Crystal; Case; Theory; Remark; Ea from the adsorbed reactant [eV]
surface reaction cyclo[CCH(O)CH2CH2CHCHCH2CH2](ads) → cyclo[CCH(O)CH2CH2CCHCH2CH2](ads) + H(ads) on Rh(100); -; RPBE//rev-vdW-DF2; -; 0.40
the reaction Ru(CH2CHCHCH2)(PhEt)* → Ru(CH2CHCHCH2)* + PhEt* on Ru(10-15) precovered with 5.9 NH per nm²; 1.69 nm² cell, PhEt: ethylbenzene; rev-vdW-DF2; "this method missed its lab check on clean surfaces' barriers; the layer rearranges into a higher form than its reference, and a lower one may exist; the barrier may be far too high, as the path may not begin at the reactant's lowest pose; the search may have missed a lower arrangement of the layer"; 0.96